Computed values

Q: What does transition-state theory on optB88-vdW//r²SCAN+rVV10 give for the reaction O-[C3H9Si]* + Ru(EtCp)2 → O-Ru(EtCp)* + [C3H9Si]EtCp (Ru(EtCp)2 = bis(ethylcyclopentadienyl)ruthenium) at a full inhibitor layer of (dimethylamino)trimethylsilane (bound by SiMe3(NMe2) + H* → SiC3H9* + C2H7N; 3.4 per nm²), less one molecule per cell, on amorphous TiO2 film surface with an areal OH density of 4.1/nm² (1.46 nm² supercell, gas pressure 10 Pa) (remark: not checked against measurements; one patch of a glass that a learned potential made; with estimated vibrations)?
A: The log10 of net reaction events per site per second at 150 °C, disregarding competing reactions is -37.5, the log10 of net reaction events per site per second at 250 °C, disregarding competing reactions is -30.6 and the log10 of net reaction events per site per second at 350 °C, disregarding competing reactions is -25.9.

Task: estimate the DD-r²SCAN result for Mo_i in 4H-carborundum (μ_tot(q = +1) = 1 μB, μ_tot(q = 0) = 0 μB) (remark: such barriers missed their lab check, and real ones can be far lower).
Answer: classical electron-capture energy barrier from the crossing of the configuration-coordinate curves, initial charge +1 1.19 eV, Marcus activation energy for electron capture by the defect in charge state +1 0.65 eV and Marcus barrier for hole capture in charge state 0 1.79 eV

Q: What does LAK on r²SCAN geometries give for an O atom (bonded to 3 In and 1 Ga; 2.72 Å from the defect) at an O vacancy holding one H (charge -1; as H on metal; the missing O was bonded to 1 In, 1 Ga and 2 Zn; nearest metals Ga at 1.2 Å, Ga at 1.7 Å, Ga at 2.8 Å, Zn at 3.0 Å and In at 3.3 Å) in InGaZnO4 quenched into the amorphous state at 3 K ps⁻¹ (remark: such values missed their lab check; a learned potential made the glass; it may ionize in a larger cell; metals trap two of the electrons, and in HSE06 such forms are almost never as stable as charge +1; the sign means little, as η is near 1)?
A: The nuclear quadrupole coupling constant C_Q of ¹⁷O is -1.82 MHz.

Task: estimate the rev-vdW-DF2 on r²SCAN+rVV10 geometries result for the reaction Si-O + H2O → Si-OH + H-O of one molecule with one Si-O bond in Si42C10O64 model of amorphous silicon oxycarbide containing 9 at.% carbon and no hydrogen (one representative site, d(Si–O) = 1.63 Å, ∠Si–O–Si = 134°, attacked Si bound to 4 O, leaving O to 2 Si) (remark: not checked against measurements; the glass is a bond-switching model).
Answer: E(pre-reaction complex) − E(empty glass) − E(free molecule) -0.03 eV

Q: What does RPBE//r²SCAN+rVV10 give for the reaction MoCl5 → MoCl4* + Cl* (dissociative adsorption) on clean α-Al2O3(0001) surface (surface supercell of 1.37 nm²) (remark: r2SCAN+rVV10 missed its lab check on barriers; a lower path may exist; the saddle covers only part of the step)?
A: The Ea from the start of the path is 0.25 eV and the ΔE‡ measured from the infinitely separated reactants is -1.64 eV.

Q: What does rev-vdW-DF2//PBE0-D3(BJ) give for the gas-phase reaction AlBrI2 → AlI2 + Br (remark: not checked against measurements)?
A: The ΔH_rxn at 298 K is 377.5 kJ mol⁻¹.

Q: What does ωB97M-V//PBE0-D3(BJ) give for the gas-phase reaction AlHMe2 + NH3 → AlMe2(NH2) + H2 (remark: not checked against measurements)?
A: The heat of reaction at 298 K (ΔH, negative if exothermic) is -88.0 kJ mol⁻¹, the Gibbs free energy of reaction at 298 K and 1 bar is -78 kJ mol⁻¹, the Gibbs free energy of reaction at 500 K and 1 bar is -72 kJ mol⁻¹ and the Gibbs free energy of reaction at 700 K and 1 bar is -68 kJ mol⁻¹.

Q: What does GGA-PBEsol give for the band of the Sn-H stretch of SnH3 bonded to Si (the higher in wavenumber of 2 such; one mode per cell) at the reacting site after the step SnH4(g) → SnH3* + H* (at the two atoms of one dimer (bare Si and bare Si)) on clean Si(001)-2×1 (2.4 nm² cell) (remark: the product may have lower forms)?
A: The mean internuclear distance r of the bonds taking part in the stretch is 1.714 angstrom.

Task: estimate the PBEsol ΔSCF on r²SCAN+rVV10 geometries result for an O atom (in C2H8AlHfO3; bonded to Al and Hf; accepting an H bond from O) of the adsorbed product of the step Hf-O-H* + AlMe3 → Hf-O-AlMe2* + CH4 (earlier: HfCl4 binds at O-H and loses Cl as HCl, then H2O replaces the grafted group's Cl with OH, releasing HCl (three times)) on hydroxylated α-cristobalite SiO2(101) (single silanols, 4.9 OH/nm²) (θ = 0.61 nm⁻²) (remark: its lab check passed, but had no case like this; the product may have lower forms).
Answer: O 1s core ionization energy (relative to the vacuum level of the surface with no adsorbate, calibrated using one experimental peak) 536.15 eV and O 1s core-level shift with respect to the substrate line -1.80 eV

Q: What does HSE06-D3(BJ)//r²SCAN+rVV10 give for the reaction Mg(OCH3)2* → Mg vacancy + Mg(OCH3)2(g) at a top Mg atom (originally bonded to 5 Cl) on (10-14) surface of MgCl2 (cell area 1.56 nm²) (remark: not checked against measurements)?
A: The desorption energy (E_des) of the etch product is 4.60 eV.

Q: What does GGA-PBEsol give for the Σ3 (112)[1-10] symmetric tilt grain boundary in bcc W (remark: the same calculation in r2SCAN missed its lab check)?
A: The grain boundary energy is 0.744 J/m^2.

Q: What does harmonic transition-state theory on RPBE//rev-vdW-DF2 give for Al-to-Ir ligand transfer on Al/Ir-terminated IrAl(110) (Al(CH3CH(CH2)CH3)3F* + IrF5* → Al(CH3CH(CH2)CH3)2F* + Ir(CH3CH(CH2)CH3)F5*) (remark: a bond is so stretched that an adsorbate may be little more than its pieces; the path may rise further; the barrier may be far too high, as the path may not begin at the reactant's lowest pose; the path may not begin at the reactant's pose; only an estimate, as no saddle converged)?
A: The log10 of the forward rate coefficient in s⁻¹ per surface site at 200 °C, for unit coverages of the reactants is -18.9, the log10 of the forward rate coefficient in s⁻¹ per surface site at 300 °C, for unit coverages of the reactants is -13.3, the log10 of the forward rate coefficient in s⁻¹ per surface site at 400 °C, for unit coverages of the reactants is -9.3 and the log10 of the backward rate constant in site⁻¹ s⁻¹ at 300 °C and unit coverages is -18.9.